First-principles data

When ZnCdSSe (Cm) (-0.5% biaxial strain parallel to (001)) is calculated with r²SCAN (remark: without LO-TO splitting), the top zone-centre optical mode is 299 cm-1.
We ran r²SCAN on LaY4Cd (P4/mmm) (remark: doubtful) and found that its bulk resistivity at room temperature is 140.9 μΩ·cm.
We ran r²SCAN+rVV10 on ordered CdS0.875Se0.125 (P3m1) and found that its calculated E_gap is 1.19 eV.
When Rb2BaSn2Te4 (C2/m) (in the Cs2BaSn2Te4 lattice) is calculated with DD-RSH-CAM, the calculated E_gap is 1.27 eV.
When CdMg2S3 (Cc) is calculated with r²SCAN, the mass density is 3.026 g cm⁻³, the average nearest-neighbor distance is 2.464 angstrom, the a-axis length is 7.016 angstrom, the b-axis lattice constant is 12.16 angstrom, the c-axis length is 7.021 angstrom and the lattice parameter β (conventional cell) is 109.5 deg.
We ran HSE06 on chalcopyrite MgGeAs2 (at 3 gigapascals) and found that its relative change in volume ΔV/V0 is -4.469 %.
When MgBeCd4Se2Te4 (C2) (uniaxial [010] strain of +2%) is calculated with PET-MAD-S 1.6 (machine-learned potential), the E(ε) − E(0) is 1.129 meV per atom and the uniaxial stress σ (positive in tension) is 0.612 GPa.
When WPd2In (P4/mmm) is calculated with r²SCAN, the mean density of states in a window of roughly ±0.2 eV centred on EF is 0.599 states/eV per atom, the Drude ħω_p (rms average over x, y and z) is 5.839 eV, the intraband plasma energy for polarisation parallel to the basal plane is 5.853 eV, the c-axis Drude plasma frequency is 5.811 eV, the ⟨ρλ⟩ (orientational average) is 9.898 10⁻¹⁶ Ω m² and the resistivity–mean free path product in the basal plane is 9.620 10⁻¹⁶ Ω m².
When Zr2Ta2SiGe (Cmcm) is calculated with r²SCAN, the ΔEf is -0.74 eV/atom.
When Ba2YTaO6 (C2/m) is calculated with MGGAC (remark: doubtful), the directional harmonic mean hole mass ⟨1/mh*⟩⁻¹ is 3.506 m0.
We ran PBEsol on Mg2Zn2S3Se (P3m1) and found that its calculated E_gap is 1.82 eV.
When Mg2SnPb3As4 (Pm) is calculated with MACE-MPA-0 (machine-learned potential), the B0 is 32 GPa.